Calculated properties

Compound, Symmetry, System, Functional, Remark, Surface energy [J/m²]
Pt-Pd-Zn compound Pt2Pd3Zn2, #12, "(100)-oriented surface, film thickness 8.7 Å", DFT (PBEsol), -, 1.96
nickel iron selenide (NiFe2Se4), #12, "(001)-oriented surface, film thickness 10.4 Å", DFT (PBEsol), -, 1.31
LiLa2TaO6, R-3, "(11-20) surface, 8.5 Å film", hybrid DFT (HSE06), doubtful: it includes the strain energy of another functional's geometry, 0.91
nickel tin antimonide (Ni8Sn2Sb), #71, "(001)-oriented surface, film thickness 5.5 Å", hybrid DFT (HSE06), doubtful: it includes the strain energy of another functional's geometry, 1.79